Calculated properties

a neutral He atom interacting with a neutral Lu atom in vacuum (lowest electronic state found, classical scattering by the repulsive part of the potential, by centre-of-mass energy) was studied in scalar-relativistic Hartree-Fock (remark: not checked against measurements), where its elastic momentum-transfer cross section Q<sub>m</sub> at 100 eV equals 1.75 Å², its elastic momentum-transfer cross section Q<sub>m</sub> at 300 eV equals 0.882 Å², its elastic momentum-transfer cross section Q<sub>m</sub> at 1000 eV equals 0.376 Å² and its elastic momentum-transfer cross section Q<sub>m</sub> at 3000 eV equals 0.153 Å².
Within scalar-relativistic r2SCAN, an isolated pair of neutral Cr and Cu atoms (lowest electronic state found, classical scattering by the repulsive part of the potential, by centre-of-mass energy) (remark: not checked against measurements) is found to have an elastic momentum-transfer cross section Q<sub>m</sub> at 100 eV of 3.24 Å², an elastic momentum-transfer cross section Q<sub>m</sub> at 300 eV of 1.97 Å², an elastic momentum-transfer cross section Q<sub>m</sub> at 1000 eV of 1.05 Å² and an elastic momentum-transfer cross section Q<sub>m</sub> at 3000 eV of 0.552 Å².
Within scalar-relativistic ωB97M-V, an isolated neutral Be–Be atom pair (lowest electronic state found, classical scattering by the repulsive part of the potential, by centre-of-mass energy) (remark: not checked against measurements) is found to have an elastic momentum-transfer cross section Q<sub>m</sub> at 100 eV of 0.817 Å², an elastic momentum-transfer cross section Q<sub>m</sub> at 300 eV of 0.326 Å², an elastic momentum-transfer cross section Q<sub>m</sub> at 1000 eV of 0.0939 Å² and an elastic momentum-transfer cross section Q<sub>m</sub> at 3000 eV of 0.0228 Å².
an isolated pair of neutral O and Na atoms (lowest electronic state found, classical scattering by the repulsive part of the potential, by centre-of-mass energy) was studied in scalar-relativistic r2SCAN (remark: not checked against measurements), where its elastic momentum-transfer cross section Q<sub>m</sub> at 100 eV equals 1.66 Å², its elastic momentum-transfer cross section Q<sub>m</sub> at 300 eV equals 0.868 Å², its elastic momentum-transfer cross section Q<sub>m</sub> at 1000 eV equals 0.379 Å² and its elastic momentum-transfer cross section Q<sub>m</sub> at 3000 eV equals 0.140 Å².
Within scalar-relativistic MP2, a neutral Br atom interacting with a neutral In atom in vacuum (lowest electronic state found, classical scattering by the repulsive part of the potential, by centre-of-mass energy) (remark: not checked against measurements) is found to have an elastic momentum-transfer cross section Q<sub>m</sub> at 100 eV of 4.83 Å², an elastic momentum-transfer cross section Q<sub>m</sub> at 300 eV of 3.07 Å², an elastic momentum-transfer cross section Q<sub>m</sub> at 1000 eV of 1.73 Å² and an elastic momentum-transfer cross section Q<sub>m</sub> at 3000 eV of 0.902 Å².
an isolated pair of neutral He and Bi atoms (lowest electronic state found, classical scattering by the repulsive part of the potential, by centre-of-mass energy) was studied in scalar-relativistic ωB97M-V (remark: not checked against measurements), where its elastic momentum-transfer cross section Q<sub>m</sub> at 100 eV equals 2.02 Å², its elastic momentum-transfer cross section Q<sub>m</sub> at 300 eV equals 1.03 Å², its elastic momentum-transfer cross section Q<sub>m</sub> at 1000 eV equals 0.436 Å² and its elastic momentum-transfer cross section Q<sub>m</sub> at 3000 eV equals 0.172 Å².
a neutral Ni atom interacting with a neutral Pd atom in vacuum (lowest electronic state found, classical scattering by the repulsive part of the potential, by centre-of-mass energy) was studied in scalar-relativistic r2SCAN (remark: not checked against measurements), where its elastic momentum-transfer cross section Q<sub>m</sub> at 100 eV equals 3.96 Å², its elastic momentum-transfer cross section Q<sub>m</sub> at 300 eV equals 2.51 Å², its elastic momentum-transfer cross section Q<sub>m</sub> at 1000 eV equals 1.40 Å² and its elastic momentum-transfer cross section Q<sub>m</sub> at 3000 eV equals 0.768 Å².
Within scalar-relativistic r2SCAN, a neutral Cl atom interacting with a neutral Cd atom in vacuum (lowest electronic state found, classical scattering by the repulsive part of the potential, by centre-of-mass energy) (remark: not checked against measurements) is found to have an elastic momentum-transfer cross section Q<sub>m</sub> at 100 eV of 4.02 Å², an elastic momentum-transfer cross section Q<sub>m</sub> at 300 eV of 2.44 Å² and an elastic momentum-transfer cross section Q<sub>m</sub> at 1000 eV of 1.31 Å².
a neutral Kr atom interacting with a neutral Ta atom in vacuum (lowest electronic state found, classical scattering by the repulsive part of the potential, by centre-of-mass energy) was studied in scalar-relativistic PBE0 (remark: not checked against measurements), where its elastic momentum-transfer cross section Q<sub>m</sub> at 100 eV equals 5.11 Å², its elastic momentum-transfer cross section Q<sub>m</sub> at 300 eV equals 3.21 Å², its elastic momentum-transfer cross section Q<sub>m</sub> at 1000 eV equals 1.78 Å² and its elastic momentum-transfer cross section Q<sub>m</sub> at 3000 eV equals 0.989 Å².
Within scalar-relativistic PBE0, a neutral Li atom interacting with a neutral Tc atom in vacuum (lowest electronic state found, classical scattering by the repulsive part of the potential, by centre-of-mass energy) (remark: not checked against measurements) is found to have an elastic momentum-transfer cross section Q<sub>m</sub> at 100 eV of 1.92 Å², an elastic momentum-transfer cross section Q<sub>m</sub> at 300 eV of 1.01 Å², an elastic momentum-transfer cross section Q<sub>m</sub> at 1000 eV of 0.443 Å² and an elastic momentum-transfer cross section Q<sub>m</sub> at 3000 eV of 0.170 Å².
Within scalar-relativistic ωB97M-V, a neutral Zn atom interacting with a neutral Mo atom in vacuum (lowest electronic state found, classical scattering by the repulsive part of the potential, by centre-of-mass energy) (remark: not checked against measurements) is found to have an elastic momentum-transfer cross section Q<sub>m</sub> at 100 eV of 4.14 Å², an elastic momentum-transfer cross section Q<sub>m</sub> at 300 eV of 2.55 Å², an elastic momentum-transfer cross section Q<sub>m</sub> at 1000 eV of 1.41 Å² and an elastic momentum-transfer cross section Q<sub>m</sub> at 3000 eV of 0.763 Å².
Within scalar-relativistic CCSD(T), a neutral Co atom interacting with a neutral As atom in vacuum (lowest electronic state found, classical scattering by the repulsive part of the potential, by centre-of-mass energy) (remark: not checked against measurements; less sure, as one determinant describes the pair poorly) is found to have an elastic momentum-transfer cross section Q<sub>m</sub> at 100 eV of 3.59 Å².